DFT results

| formula | space group | system | method | remark | result |
|---|---|---|---|---|---|
| Si₃C₅ | P-43m, No. 215 | (001) plane strained biaxially by -0.75% | WC | - | strain energy Es 2.106 meV atom⁻¹; avg. in-plane stress (+ = tension) -4.013 GPa |
| CuNiO₄ | - | freestanding sheet, in-plane strain: +1%, biaxial | PET-OMat-S (machine-learned potential) | - | strain energy Es 1.781 meV atom⁻¹; average in-plane stress (tensile positive) 1.173 N/m |
| Cu₂CdSnO₄ | C2/m, No. 12 | (001) plane strained biaxially by -1.5% | MACE-MPA-0 (machine-learned potential) | - | strain energy Es 4.152 meV atom⁻¹; avg. in-plane stress (+ = tension) -3.013 GPa |
| BiSbSeTe₂ | R3m, No. 160 | uniaxial [0001] strain of +1.2% | PBE+D3(BJ) | - | strain energy Es 0.379 meV atom⁻¹; σ_uniaxial (tensile > 0) 0.409 GPa |
| InAlO₃ | R32, No. 155 | uniaxial [0001] strain of +2.25% | SevenNet-0 (machine-learned potential) | - | strain energy Es 3.540 meV atom⁻¹; σ_uniaxial (tensile > 0) 4.653 GPa |
| In2Ga3Al3N8 | Pm | -0.5% biaxial strain in the (001) plane | PBEsol | - | strain energy Es 0.746 meV atom⁻¹; avg. in-plane stress (+ = tension) -1.859 GPa |
| InGa₃O₆ | R3, No. 146 | biaxially strained by +3% in the (0001) plane, cell otherwise fixed | LDA | doubtful | strain energy Es 28.64 meV atom⁻¹ |
| Sn2Si3Ge5 | I-4m2 | +3% biaxial strain in the (100) plane, other dimensions held | GFN1-xTB (tight binding) | - | strain energy Es 20.64 meV atom⁻¹; avg. in-plane stress (+ = tension) 3.993 GPa |
| In₃GaO₆ | R3, No. 146 | (0001) plane strained biaxially by -1.6% | PBEsol | - | strain energy Es 7.078 meV atom⁻¹; avg. in-plane stress (+ = tension) -5.693 GPa |
| PdAuSn₆Bi₂ | P2, No. 3 | (100) plane strained biaxially by +2.4% | PBEsol | - | strain energy Es 6.842 meV atom⁻¹; avg. in-plane stress (+ = tension) 1.818 GPa |
| rock salt lead(II) selenide | - | under uniaxial strain of +3% in the [110] direction, other dimensions fixed | GFN1-xTB (tight binding) | - | strain energy Es 11.47 meV atom⁻¹; σ_uniaxial (tensile > 0) 4.597 GPa |
| ScCu₂GaO₄ | P-3m1, No. 164 | under uniaxial strain of +1.6% in the [0001] direction, other dimensions fixed | MACE-MPA-0 (machine-learned potential) | - | strain energy Es 3.358 meV atom⁻¹; σ_uniaxial (tensile > 0) 5.355 GPa |
| GePbCSn | P-4m2, No. 115 | (001) plane strained biaxially by -0.8% | PET-OMAD-S (machine-learned potential) | - | strain energy Es 0.762 meV atom⁻¹; avg. in-plane stress (+ = tension) -0.686 GPa |
| TaNbO₅ | Pm, No. 6 | uniaxial [001] strain of -2% | MACE-MPA-0 (machine-learned potential) | doubtful | strain energy Es 2.629 meV atom⁻¹; σ_uniaxial (tensile > 0) -2.628 GPa |
| BaCdBiF | P4/nmm | -1% uniaxial strain along [001] | PET-MAD-S 1.6 (machine-learned potential) | - | strain energy Es 0.156 meV atom⁻¹; σ_uniaxial (tensile > 0) -0.174 GPa |
| Ti₂Ru₄PtAl₃ | R3m, No. 160 | under uniaxial strain of +3% in the [0001] direction, other dimensions fixed | r²SCAN | doubtful | strain energy Es 13.01 meV atom⁻¹ |
| wurtzite gallium(III) nitride | P6₃mc, No. 186 | (0001) plane strained biaxially by +0.75% | GFN1-xTB (tight binding) | - | strain energy Es 0.971 meV atom⁻¹; avg. in-plane stress (+ = tension) 1.581 GPa |
| O3-sodium cobalt oxide | R-3m, No. 166 | uniaxial [1-100] strain of +2% | PBEsol | - | strain energy Es 3.067 meV atom⁻¹; σ_uniaxial (tensile > 0) 5.519 GPa |
| Janus SnSSe | P3m1, No. 156 | (0001) plane strained biaxially by +0.8% | PBE+D3 | - | strain energy Es 1.074 meV atom⁻¹; avg. in-plane stress (+ = tension) 0.907 GPa |
| In5S5Cl | P21/m | +0.75% biaxial strain in the (001) plane | PET-MAD-S 1.6 (machine-learned potential) | - | strain energy Es 0.535 meV atom⁻¹; avg. in-plane stress (+ = tension) 0.465 GPa |
| Cd5ZnTe6 | P3m1 | +1.5% biaxial strain in the (11-20) plane | bond-order (force field) | - | strain energy Es 3.068 meV atom⁻¹; avg. in-plane stress (+ = tension) 0.992 GPa |
| Ge₅Si | Imm2, No. 44 | (001) plane strained biaxially by -0.5% | PBEsol | - | strain energy Es 0.497 meV atom⁻¹; avg. in-plane stress (+ = tension) -0.685 GPa |
| GeSi₃O₈ | Immm, No. 71 | biaxially strained by +2.25% in the (001) plane, cell otherwise fixed | rigid-ion Morse (force field) | - | strain energy Es 19.82 meV atom⁻¹; avg. in-plane stress (+ = tension) 15.54 GPa |
| Ca₃BN₂Br₃ | R32, No. 155 | (0001) plane strained biaxially by +3% | r²SCAN | - | strain energy Es 6.457 meV atom⁻¹; avg. in-plane stress (+ = tension) 1.414 GPa |